{"compound": "ordered Mg0.8Zn0.2Y", "space_group": "#123", "method": "r2SCAN", "density of states within about 0.2 eV of the Fermi level [states/eV per atom]": 1.086}
{"compound": "MoRu4Al3", "space_group": "#139", "method": "PBEsol", "density of states within about 0.4 eV of the Fermi level [states/eV per atom]": 0.490}
{"compound": "elemental ruthenium (Ru)", "space_group": "#166", "system": "(11-20) face, 6.7 Å thick", "lab value": "Ru (hcp, P63/mmc): work function 4.8 eV (polycrystal)", "method": "HSE06", "work function [eV]": 4.52}
{"compound": "Ba2AuInO4", "space_group": "P4/mmm", "system": "Tl substituting for In, 1 in 4", "method": "r2SCAN", "lattice constant a [Å]": 4.179, "lattice constant c [Å]": 8.590, "mean distance from the doped site to its 6 nearest neighbours [Å]": 2.207, "change in volume per atom [%]": 1.632}